Calculated properties

KPaAs2 in R-3m, No. 166; r2SCAN+rVV10; volumetric mass density: 5.92 g/cc; energy relative to competing phases: -73 meV atom⁻¹; cohesive energy of the solid: 4.47 eV atom⁻¹
Ti3Si2(100) surface in P4/mbm, No. 127; r2SCAN; work function Φ: 3.89 eV
SnOF2 in Pnma; r2SCAN+rVV10; mean atomic volume: 13.3 Å^3/atom
Ir3In6Te(010) surface in Fmm2, No. 42; r2SCAN; specific surface energy: 1.08 J/m²
Na2LiAl2(PO4)3 in I41/acd, No. 142; r2SCAN; bulk modulus K: 140 GPa
Zn2NF in I-42d, No. 122; r2SCAN+rVV10; mean atomic volume: 13.0 Å^3/atom
Ti13Nb2Al3Sb9 in P63/mcm, interstitial O; r2SCAN; binding energy (BE) of one additional O atom: 2.23 eV; relaxation volume of one O interstitial: 14.3 Å^3; M_tot(host cell + one O atom) − M_tot(host cell): 0.00 Bohr magnetons
K2SrAl4Si4 in I4/mmm, No. 139; r2SCAN; net magnetic moment μ: 0.00 μ_B/atom